Calculated properties

| formula | symmetry | theory | remark | result |
|---|---|---|---|---|
| Fe3Co3Pt2Ni2 | P4mm, no. 99 | EAM (force field) | doubtful: it relaxed to a cell whose proportions differ from the given one's by over 8% | elastic constant C44 114.3 GPa; Poisson's ratio (Hill average) 0.368; longitudinal speed of sound in a polycrystal 4.772 km/s; transverse speed of sound in a polycrystal 2.184 km/s; elastic Debye temperature 323.3 K |
| La2AuGe | P4/mmm, no. 123 | MACE-MPA-0 (machine-learned potential) | - | elastic constant C44 16.30 GPa; Poisson's ratio (Hill average) 0.432 |
| CoNi2Cu | I4/mmm, no. 139 | SevenNet-l3i5 (machine-learned potential) | - | elastic constant C44 125.6 GPa; Poisson's ratio (Hill average) 0.337; longitudinal speed of sound in a polycrystal 6.121 km/s; transverse speed of sound in a polycrystal 3.037 km/s; elastic Debye temperature 456.7 K |
| PdIn2 | I4/mcm, no. 140 | MACE-MPA-0 (machine-learned potential) | - | elastic constant C44 22.47 GPa; Poisson's ratio (Hill average) 0.334; longitudinal speed of sound in a polycrystal 3.387 km/s; transverse speed of sound in a polycrystal 1.690 km/s; elastic Debye temperature 204.2 K |
| PdPbF6 | R-3m, no. 166 | PET-MAD-S 1.6 (machine-learned potential) | - | elastic constant C44 27.25 GPa; Poisson's ratio (Hill average) 0.352; longitudinal speed of sound in a polycrystal 3.779 km/s; transverse speed of sound in a polycrystal 1.805 km/s; elastic Debye temperature 254.1 K |
| Ti4InBiN2 | P-6m2 | PET-OMAD-S (machine-learned potential) | - | elastic constant C44 57.58 GPa; Poisson's ratio (Hill average) 0.292; longitudinal speed of sound in a polycrystal 5.253 km/s; transverse speed of sound in a polycrystal 2.844 km/s; elastic Debye temperature 386.9 K |
| FeCoPd4 | P4/mmm, no. 123 | PET-OMat-S (machine-learned potential) | - | elastic constant C44 89.97 GPa; Poisson's ratio (Hill average) 0.296; longitudinal speed of sound in a polycrystal 4.625 km/s; transverse speed of sound in a polycrystal 2.489 km/s; elastic Debye temperature 342.0 K |
| ordered Ba0.5Ca0.5Te2 | P4/nbm, no. 125 | PET-MAD-S 1.6 (machine-learned potential) | - | elastic constant C44 19.13 GPa; Poisson's ratio (Hill average) 0.259; longitudinal speed of sound in a polycrystal 3.321 km/s; transverse speed of sound in a polycrystal 1.895 km/s; elastic Debye temperature 191.1 K |